First-principles data

With AM05, we obtain for a neutral Ta vacancy (3-fold site) in Ta2Hf2C3 in R3m (periodic cell with 28 atoms) (remark: doubtful: the average over energy may be far from the value at the Fermi level itself, and can even change the other way) a density of states N(E) averaged over approximately EF ± 0.4 eV of 0.381 states/eV per atom.

With GGA-PBEsol, we obtain for GaRuMg2 in P63/mmc a density of states N(E) averaged over approximately EF ± 0.4 eV of 0.529 states/eV per atom.

Calculations on a neutral Zn antisite on the Au site (site 2 of 3) in ZnAu4Ba2Ge3 in P-4m2 (periodic cell with 30 atoms) with r²SCAN yield a density of states N(E) averaged over approximately EF ± 0.4 eV of 0.399 states/eV per atom.

With r²SCAN, we obtain for Mn on the Fe site in Co5Fe4 in I4/mmm (1 out of 12) a density of states N(E) averaged over approximately EF ± 0.4 eV of 0.549 states/eV per atom, a spin polarization P close to the Fermi level of -51.21 %, a net spin magnetic moment per cell of 63.15 μB and a maximum site-projected spin moment of 3.425 μB.